First-principles data

LAK predicts that Ga2PSb (P-4m2) (remark: doubtful: the result may have an error that comes from the set-up or the analysis) has a lowest zone-center optical phonon frequency (negative if imaginary) of 98.01 cm⁻¹.

PBE+D3(BJ) gives trigonal Te (ε_biax = +0.5% in the (10-10) plane) a lowest zone-center optical phonon frequency (negative if imaginary) of 79.69 cm⁻¹.

GGA-PBEsol predicts that Zn2As2O7 (C2/m) has a lowest zone-center optical phonon frequency (negative if imaginary) of -107.1 cm⁻¹, an average electronic part of the relative permittivity of 4.012 and an isotropically averaged refractive index n(λ → ∞) of 2.003.

PET-OMat-S (machine-learned potential) predicts that Na4Co4PAs3 (Pmm2) has a lowest zone-center optical phonon frequency (negative if imaginary) of 85.76 cm⁻¹.

MACE-MPA-0 (machine-learned potential) predicts that PtRhCo2 (P2/m) has a lowest zone-center optical phonon frequency (negative if imaginary) of -104.3 cm⁻¹.

r²SCAN predicts that a 2D form of HfS2 (hafnium sulfide) has a lowest zone-center optical phonon frequency (negative if imaginary) of 153.2 cm⁻¹.

GGA-PBE gives Li2GeO3 (Cmc21) (ε_biax = -0.5% in the (010) plane) a lowest zone-center optical phonon frequency (negative if imaginary) of 150.2 cm⁻¹.

LDA predicts that Ge7Si (P3m1) has a lowest zone-center optical phonon frequency (negative if imaginary) of 49.86 cm⁻¹.